First-principles data

At the PBEsol on rescaled r²SCAN geometries level, (111) cleavage with O occupying interstitial sites on the fracture plane in Cu (Fm-3m, cubic) (Γ_O = 4.52 nm⁻² (1 per 4 primitive 2D cells), cell charge q = 0, cleaved between atomic planes spaced by 2.06 Å) (remark: not checked against measurements) shows an E_seg per O atom (bulk → relaxed cleavage surface, negative values weaken cohesion) of -2.03 eV, a change in relaxed work of separation ΔW_sep/W_sep,0 relative to the pure crystal of -45.0 % and a Griffith work of fracture after relaxation (both fracture surfaces together) of 1.809 J/m^2.
At the HSE06-D3(BJ)//r²SCAN+rVV10 level, the etch step (*Si)2(*SiH)SiH + H(g) → (*Si)2SiH2 + *SiH• (H• breaking the Si-Si dimer bond; biaxially strained by -2%) on hydrogen-passivated Si(100)-2×1 surface with one hydrogen atom on each dimer atom (cell area 1.14 nm²) (remark: its k-points omit Γ, so the gap may be too wide) shows a calculated gap between the highest occupied and lowest unoccupied levels of the thin slab before reaction, including surface states of 2.11 eV, a pre-reaction highest occupied energy level of the slab with respect to vacuum of -5.29 eV, a slab conduction band minimum (CBM) including surface states, relative to vacuum, before reaction of -3.18 eV and a calculated electronic band gap of the product-adsorbed thin slab, with surface states included of 1.67 eV.
At the HSE06 on r²SCAN geometries level, an O atom (bonded to 3 In and 1 Zn; 2.65 Å from the defect) at an O vacancy holding two H (charge +2; as one H on metal and a hydroxyl; the missing O was bonded to 3 In and 1 Ga; nearest metals Ga at 1.8 Å, In at 2.3 Å, In at 2.5 Å, In at 2.5 Å and Ga at 3.6 Å) in amorphous In-Ga-Zn oxide (In:Ga:Zn = 2:1:2) (remark: such values missed their lab check; a learned potential made the glass) shows a NQCC C_Q for ¹⁷O of -1.58 MHz.
According to dielectric-dependent range-separated hybrid r²SCAN, Ir_Mo in free-standing monolayer 2H-MoTe2 (remark: a charge is only barely stable) has a thermodynamically stable charge state with the Fermi level at mid-gap of 0.00 e, a q_max (stable charge states) of 2 e and a lowest stable charge state of -1 e.
At the LAK on r²SCAN geometries level, an In atom (with a share of the trapped electrons; neighbours O at 2.10, 2.20, 2.27 and 2.43 Å; nearest metal Zn at 2.65 Å; 2.84 Å from the defect) at interstitial H (charge -1; as a hydroxyl; nearest metals Zn at 2.3 Å, In at 2.5 Å, In at 2.6 Å, In at 2.8 Å and In at 2.8 Å) in amorphous In-Zn-O with In:Zn = 1:1 (remark: such values missed their lab check, which had only other elements; a learned potential made the glass; metals trap two of the electrons, and in HSE06 such forms are almost never as stable as charge +1; includes a lasting rearrangement of the glass) shows a ¹¹⁵In nuclear quadrupole coupling constant (C_Q) of -376 MHz and a quadrupolar asymmetry parameter η_Q of 0.38.
At the ωB97M-V/SMD//B3LYP-D4 with 12 explicit outer waters level, Ir(NH3)2(H2O)4³⁺ (aq) (geometry: octahedral, multiplicity: 1) shows a summed IAO partial charge of the outer waters of 0.70 e.
At the optB88-vdW level, NF3 adsorbed on a bare TiSi2 (C54) (001) slab (coverage 0.64 per nm², reacted: split into N (on Si and Ti), F (on Si) and 2 × F (on Ti), 3 F-N bonds opened) (remark: not checked against measurements; the thin slab distorts; the surface is metastable, as it has a lower form; other products may be lower) shows a ΔE_ads, reactive, from the gas phase (exothermic < 0) of -13.23 eV.
At the rev-vdW-DF2 level, an ordered monolayer of the alkyne C12H5F17 (R-C≡CH → RCC* + ½ H2, R = 1H,1H,2H,2H-perfluorodecyl) on bare (110)-oriented molybdenum surface (3.58 molecules per square nanometre, with 1 in the computational cell) (remark: not checked against measurements) shows a ΔE_rxn per molecule (vs uncoated surface + gas, negative if favourable) of -4.11 eV, a monolayer formation energy per unit area from the uncoated surface and the gas (negative if favourable) of -14.7 eV/nm² and a bare-surface work function Φ_0 of 4.86 eV.
According to RPBE ΔSCF on r²SCAN+rVV10 geometries, a Se atom (bonded to 2 C) of gaseous diethylselenium (SeEt2) (single molecule in vacuum) (remark: its lab check passed, but lacked some of these elements; its calibration, in a metal, may not carry over) has a Se 3d5/2 binding energy (referenced to the vacuum level, calibrated to one measured line) of 60.58 eV.
According to PBE0-D3(BJ)//ωB97X-D3(BJ), the gas-phase dissociative electron attachment e⁻ + PMe2(NCO) → PMe2 + NCO⁻ (remark: not checked against measurements) has a thermochemical threshold at 0 K of 0.42 eV.
According to a mean-field microkinetic model on optB88-vdW//rev-vdW-DF2 (worse than guessing on published processes), thermal ALD of IrAl on Al/Ir-terminated IrAl(110) from Ir(EtCp)(cod), then Al(CH3)2Cl, then H2 (doses: 10 Pa for 2 s then 100 Pa for 10 s then 100 Pa for 10 s, with 5 s purges, cod: 1,5-cyclooctadiene) (remark: this model missed its lab check; the model has no sink for the precursor's carbon, so any that stays limits growth; saturation is unsure, as dense layers rebuild the surface; no growth of IrAl, with solid C favoured; that may be false, as this functional puts deposition too far uphill) has a net growth per cycle (GPC) of Al at 100 °C of 0.00 atoms/nm² and a net growth per cycle (GPC) of Ir at 100 °C of 0.00 atoms/nm².
According to r2SCAN meta-GGA, an In atom (neighbours O at 2.10, 2.12, 2.13, 2.13 and 2.20 Å; nearest metal Ga at 2.91 Å; 2.89 Å from the defect) at interstitial H (charge +1; as a hydroxyl; nearest metals In at 2.6 Å, In at 2.6 Å, In at 2.9 Å, Ga at 3.1 Å and In at 3.1 Å) in a-InGaZnO4 at a low density of 5.24 g/cm³ (remark: such values missed their lab check, which had only other elements; a learned potential made the glass) has a ¹¹⁵In nuclear quadrupole coupling constant (C_Q) of 250 MHz and a quadrupolar asymmetry parameter η_Q of 0.84.
At the HSE06 (partly with r²SCAN force constants) + T-matrix and Boltzmann transport level, Zr on Si's site in 4H-SiC (P63mc) (4H polytype, quasi-cubic (k) Si site, neutral, averaged over directions) (remark: the same calculation in r2SCAN missed its lab check; from a small supercell, whose images affect the defect strongly) shows a phonon thermal conductivity at 300 K and a defect density of 1 × 10¹⁷ cm⁻³ of 465 W m-1 K-1, a phonon thermal conductivity at 300 K and a defect density of 1 × 10¹⁸ cm⁻³ of 427 W m-1 K-1, a k_L (300 K, defect conc. 1e19 cm⁻³) of 326 W m-1 K-1 and a lattice heat conductivity for 1 × 10²⁰ defects per cubic centimetre at 300 K of 173 W m-1 K-1.
According to scalar-relativistic Hartree-Fock, an isolated pair of neutral Cl and Y atoms (lowest electronic state found, head-on collision, by centre-of-mass energy) (remark: not checked against measurements) has a distance of closest approach r_0 at E = 1000 eV of 0.539 Å and a distance of closest approach r_0 at E = 3000 eV of 0.366 Å.
At the r2SCAN meta-GGA level, an O atom (bonded to 1 In, 1 Ga and 1 Zn; 2.66 Å from the defect) at interstitial H (charge +1; as a hydroxyl; nearest metals Ga at 2.3 Å, In at 2.4 Å, Ga at 2.5 Å, Ga at 2.8 Å and In at 3.0 Å) in amorphous mixed oxide of indium, gallium and zinc in the atomic proportions 2:1:1 (remark: not checked against measurements; a learned potential made the glass; without the cell's charged background, about 0.2 eV higher per unit of positive charge; with the core hole its sign may differ) shows an O 1s binding energy shift in the initial-state approximation, relative to the O mean in the pristine film of -0.14 eV and a change in the atom's initial-state O 1s binding energy on introducing the defect of 0.15 eV.
At the r2SCAN meta-GGA level, Mg at the Cu/TaN coincidence phase boundary, (111) plane of Cu against the Ta-terminated (0001) plane of WC-type TaN (0.66 nm² of interface per solute atom, surface cell ratio 4:3, relative rotation 30°, residual TaN strain -0.6% / -0.6%) (remark: not checked against measurements; an idealized interface, with no sites tried inside the TaN) shows an impurity segregation energy from substitutional solution in bulk copper, energetically most favourable site (negative if bound) of -0.03 eV.